At the MN12-L level, As1 Hf2 Mg2 P3 (Pm) (at 6 GPa) shows a DOS within ~0.2 eV of EF of 0.126 states/eV per atom.
According to HSE06, Hf2W (I4/mmm) has a DOS within ~0.2 eV of EF of 0.962 states/eV per atom and a Fermi-surface average of vF of 3.869 10⁵ m/s.
According to PET-OMAD-S (machine-learned potential), Sr1 Y1 Zn1 (I4/mmm) has a formation enthalpy of -0.11 eV per atom.
According to LDA, Hf1 Li1 N1 O1 (P-6m2) has a directionally averaged hole effective mass (harmonic mean) of 1.184 m₀, a shear modulus (VRH average) of 71.24 GPa, a Young's modulus E in the Hill approximation of 189.9 GPa, a single-crystal elastic constant C11 of 252.3 GPa and a single-crystal elastic constant C12 of 202.1 GPa.
According to PBEsol, Cu3 Rb1 Se1 Te1 (P3m1) has an electron effective mass m* of 0.35 m₀.
At the PET-MAD-S 1.6 (machine-learned potential) level, tetragonal platinum monosulfide (-4.5% biaxial strain in the (100) plane, other dimensions held) (remark: without LO-TO splitting) shows a top zone-centre optical mode of 563 cm^-1.
According to PBEsol, Ag1 Al2 Pd1 Ta2 (C2/m) (remark: without LO-TO splitting) has a top zone-centre optical mode of 482 cm^-1.
At the r²SCAN level, Cd2 Cl2 F4 In1 Tl1 (I4mm) (at 1 GPa) (remark: without LO-TO splitting) shows a top zone-centre optical mode of 423 cm^-1.